1. interstitial O near the interface of amorphous Al2O3 on amorphous In3GaZn2O8, 2.8 Å into the amorphous In3GaZn2O8 from interface 1, bonded to 1 In + 1 O + 1 Zn at charge +2, bonded to 1 Al + 2 In + 1 Zn at charge -2: TASK (remark: one site in one model; one charge is only metastable; not converged with the cell's size; the same calculation in HSE06 missed its lab check) (+2/+1) charge transition level above the a-In3GaZn2O8 VBM -1.38 eV
2. amorphous La2Hf2O7 with one added Ru atom, for q = +1, averaged over cells with only the lowest-energy site of each counted: r²SCAN (remark: this method missed its lab check; a learned potential made the glass) distance from Ru to its nearest neighbor 2.01 Å
3. H_i in a-In-W-Zn-O (In:W:Zn = 3:1:2), model 6 (155 atoms/cell): r²SCAN (remark: a learned potential made the glass; not checked against measurements; the RPA puts such levels lower in energy) charge transition level ε(+1/-1) below the CBM using the lowest-energy site of each charge state (-1 state restricted to the hydride) -0.29 eV, (+1/-1) charge transition level below the conduction band minimum, between the most stable site of each charge state 0.10 eV
4. a-HfO2 on a-In3GaZn2O8, In atom (bonded to 5 O at 2.11 to 2.28 Å and 1 N at 2.36 Å; bonded to the added N; 2.7 Å into the amorphous In3GaZn2O8 from the interface) at N on O's site with added H (charge 0; 2.4 Å into the amorphous In3GaZn2O8 from the interface) in a stack: r²SCAN ΔSCF on HSE06 geometries (remark: atoms' shifts narrowly missed their lab check; one small model of the interface) In 3d binding energy shift with respect to the same atom without the defect 0.28 eV
5. monoclinic Ga2O3, oxygen vacancy neighboring a nitrogen atom occupying an oxygen lattice site, on O bonded to 4 Ga at 2.01 Å on average and O bonded to 3 Ga at 1.87 Å on average, magnetization 1 μB per cell at charge +2 and 0 μB per cell at charge +1, not the lowest-energy form at charge +1: DD-r²SCAN ΔQ (+2/+1) 2.23 amu^½ Å, maximum atomic displacement between charge states +2 and +1 0.19 Å
6. bond scission in SiH3I* yielding SiH3* + I* on Si-terminated HfSi(210) (axes chosen so that b < c < a): rev-vdW-DF2 (remark: not checked against measurements) ΔEr (each adsorbed species calculated separately) -0.20 eV
7. amorphous Si3N4 with 4.3 NH2 and 4.3 NH per nm², band of the antisymmetric N-H stretch of NH2 bonded to Si (the higher in wavenumber of 2 such; one mode per cell) at the reacting site before the step N-H* + HfCl4 → N-HfCl3* + HCl, 1.2 nm² cell: rev-vdW-DF2 (remark: not checked against measurements; one small patch, and a learned potential made the glass) per-cell infrared absorption intensity for light polarized normal to the surface 3.0 km/mol
8. amorphous InGaZnO4 quenched at 3 K/ps, metal atom (of those within 4 Å) whose 1s level changes most at interstitial H (charge +1): LAK ΔSCF on r²SCAN geometries (remark: not checked against measurements; a learned potential made the glass; without the cell's charged background, about 0.2 eV higher per unit of positive charge; some sites include a lasting rearrangement of the glass) average Ga 2p binding energy shift for 8 sites occupied by Ga, with respect to the Ga average in the defect-free film 0.03 eV, lowest shift in Ga 2p core-electron binding energy (ΔCEBE) among 8 gallium sites, measured from the gallium mean in the defect-free film -0.55 eV, highest Ga 2p core-level shift among 8 Ga sites, relative to the mean Ga 2p binding energy of the defect-free film 0.49 eV, average In 3d binding energy shift for 18 sites occupied by In, with respect to the In average in the defect-free film 0.21 eV, lowest shift in In 3d core-electron binding energy (ΔCEBE) among 18 indium sites, measured from the indium mean in the defect-free film -0.12 eV, highest In 3d core-level shift among 18 In sites, relative to the mean In 3d binding energy of the defect-free film 0.63 eV
9. zinc blende ZnS(110), unpassivated, etch step COF2(g) → COF (on 1 S) + F (on 1 Zn) (COF2 breaking its C-F bond), periodic surface cell, 1.22 nm² in area: transition-state theory on ωB97M-V//r²SCAN+rVV10 (remark: not checked against measurements; a lower path may exist) log10(rate/s⁻¹) per free site, from the gas at 1 Torr and 25 °C -10.0, log10(rate/s⁻¹) per free site, from the gas at 1 Torr and 250 °C -5.3, log10(rate/s⁻¹) per free site, from the gas at 1 Torr and 600 °C -2.6, log10 of the rate constant (s⁻¹) from the adsorbed state at 25 °C -7.5, log10 of the rate constant (s⁻¹) from the adsorbed state at 250 °C 0.8, log10 of the rate constant (s⁻¹) from the adsorbed state at 600 °C 5.2
10. decomposition of chemisorbed or physisorbed CoH(PF3)3 to surface-bound Co(PF3)3 and H on Co/Si-terminated CoSi2(110): r²SCAN+rVV10//rev-vdW-DF2 (remark: the same calculation in rev-vdW-DF2 missed its lab check) activation energy (Ea) relative to the adsorbed reactant state 0.29 eV
11. TiF4 + SiCl3 → TiF3 + SiCl3F reaction with all species adsorbed on Si/Ti-terminated Ti5Si3(0001): harmonic transition-state theory on RPBE//rev-vdW-DF2 (remark: the program warned about an electronic state; the barrier may be too low, as DFT didn't follow the whole path; a much lower path may exist) log10 of the forward rate coefficient in s⁻¹ per surface site at 200 °C, for unit coverages of the reactants -1.0, log10 of the forward rate coefficient in s⁻¹ per surface site at 300 °C, for unit coverages of the reactants 1.5, log10 of the forward rate coefficient in s⁻¹ per surface site at 400 °C, for unit coverages of the reactants 3.2, log10 of the backward rate constant in site⁻¹ s⁻¹ at 300 °C and unit coverages 4.4
12. hydroxylated α-Al2O3(0001) slab bearing 15.3 bridging OH per square nanometer of surface, band of the Al-O stretch of OH bonded to two Al and Hf (mixed with the C-C stretch of CH3 bonded to C; one mode per cell) at the reacting site after the step O-H* + Hf(MeCp)2Me(OMe) → O-Hf(MeCp)2(OMe)* + CH4, computational cell 1.4 nm² in area: r²SCAN+rVV10 (remark: not checked against measurements; the product may have lower forms) per-cell infrared absorption intensity for light polarized normal to the surface 0.7 km/mol
13. TiN(100) (clean surface), surface Ti atom (bonded to 5 N, and to N of the adsorbate; level with the adsorbate-free surface's top heavy atom; one of 3 alike) beside the adsorbed product of the step Ta(NtBu)(NEt2)3 → Ta(NtBu)(NEt2)2* + NEt2*, adsorption density 0.86 nm⁻²: r²SCAN ΔSCF on r²SCAN+rVV10 geometries (remark: its lab check passed, but had no case like this; the product may have lower forms) binding energy offset of the titanium 2p3/2 photoemission peak from the substrate's own peak 0.17 eV, initial-state contribution to the Ti 2p3/2 core-level shift relative to the substrate peak 0.26 eV, final-state contribution to the Ti 2p3/2 core-level shift relative to the substrate peak -0.09 eV
14. wurtzite AlN in P63mc, Ni on Al's site, charge +1, spin 1, about C3v symmetry, nucleus: Al with 4 N at 1.89 Å, 5.03 Å from the atom with the most spin: HSE06 (remark: may be spin-contaminated) ²⁷Al CQ 0.47 MHz, spin-up minus spin-down electron count in the atom's Voronoi cell 0.002 electrons, d-orbital spin population in the atom's PAW sphere 0.001 electrons
15. antipolar orthorhombic (Pbca) ZrO2 doped with 6.25 cat.% Na, charge-compensated by oxygen vacancies on 4.69% of the O sites, fully relaxed, single Zr30Na2O61 SQS: LDA (remark: not checked against measurements) shortest cell edge in the pseudocubic setting 4.982 Å, intermediate axis length of the pseudocubic unit cell 5.081 Å, largest pseudocubic lattice parameter 5.200 Å
16. Si-N bond scission by aqueous HF in Si(OH)3-NH2 (a model cluster for Si3N4), 4 additional explicit H₂O, etchant at 1 mol L⁻¹, associative reaction path: r²SCAN-D4/SMD//B3LYP-D4 (remark: this method missed its lab check; ωB97M-V's Si-N barriers are far below those from measured etch rates) free energy of activation ΔG_act (25 °C, max. rise from reactants or any prior minimum) 15.8 kJ/mol, log10 of the reaction rate per bond in 1/s from the Eyring equation at 25 °C with 1 M etchant 10.0
17. zincblende BAs, silicon atom occupying a boron lattice site neighboring an arsenic antisite on the boron site, ground-state structure at each charge state q: HSE06 (remark: not checked against measurements) E(-1/0) - E_VBM 1.57 eV, pressure derivative of the (0/-1) level position above the valence-band maximum 0 meV/GPa, pressure coefficient of the depth of the (0/-1) charge transition level below the conduction band edge -7 meV/GPa
18. F migration (outward) at ScSi(010) (Sc termination), axes c < a < b, 1.7 F atoms/nm², from its most stable site 2.15 to 4.3 Å deep to that up to 2.15 Å deep: rev-vdW-DF2 + harmonic transition-state theory (remark: not checked against measurements) log₁₀(k/s⁻¹) at 200 °C -5.5, log₁₀(k/s⁻¹) at 300 °C -2.3, log₁₀(k/s⁻¹) at 400 °C 0.0
19. SiHF2(a) → SiF2(a) + H(a) on the Si-terminated (110) face of Mo5Si3: harmonic transition-state theory on optB88-vdW//rev-vdW-DF2 (remark: the same calculation in rev-vdW-DF2 missed its lab check on barriers) log10 k_fwd (s⁻¹) at 200 °C 5.3, log10 k_fwd (s⁻¹) at 300 °C 6.7, log10 k_fwd (s⁻¹) at 400 °C 7.7, log10 of the backward rate constant in site⁻¹ s⁻¹ at 300 °C and unit coverages 5.8
20. reaction Al(CH3CH(CH2)CH3)2(iPr-amd)* → Al(CH3CH(CH2)CH3)(iPr-amd)* + CH3CH(CH2)CH3* on Al/Cu-terminated θ-CuAl2(101), iPr-amd: N,N'-diisopropylacetamidinate: rev-vdW-DF2 (remark: this method puts whole depositions too far uphill) ΔEr (each adsorbed species calculated separately) -0.63 eV
21. quartz (SiO2) in P3_221, interstitial lithium neighboring a magnesium atom occupying a silicon lattice site, charge 0, spin 1/2, about C1 symmetry, nucleus: Mg with 4 O at 1.83 to 1.99 Å and 1 Li at 2.60 Å, part of the defect, 1.99 Å from the atom with the most spin: HSE06 (remark: the isotropic part lacks core polarization) isotropic hyperfine constant a(²⁵Mg) 2.65 MHz, anisotropic ²⁵Mg hyperfine coupling constant b (A∥ = a + 2b) -0.29 MHz
22. lone titanium (Ti) atom on free-standing pristine monolayer 1H-WSe2, lattice stretched 4% in both in-plane directions: r²SCAN+rVV10 (remark: this method missed its lab check; at its deepest site the atom has taken the place of one W, which it pushed off) depth of the deepest binding site below the free-atom energy (positive if bound) 3.89 eV, energy at the most stable site relative to bulk Ti 0.99 eV
23. vacancy-compensated Er-doped Pca2₁ ZrO2, Er on 6.25% of cation sites and vacancies on 1.56% of O sites, uniform switching through the tetragonal structure, (001) film, ε_biax = 0%, one quasirandom Zr30Er2O63 cell: LDA (remark: not checked against measurements) polarization switching barrier 27.7 meV per formula unit, ΔE(reversed − initial), same dopant site occupancy 11.3 meV per formula unit, half the switched polarization along c 50.7 μC/cm2
24. glassy phosphosilicate network of composition Si32P4O74 with 0.125 P atoms per Si, reaction Si-O + H2S → Si-SH + H-O of one molecule with one Si-O bond, bond with the minimum transition-state energy among those sampled: r²SCAN on r²SCAN+rVV10 geometries (remark: barely checked against measurements; the glass is a bond-switching model; probably about 0.2 eV too low, to judge by coupled cluster on molecules) reaction barrier measured from the molecule's most stable state beside the bond 1.37 eV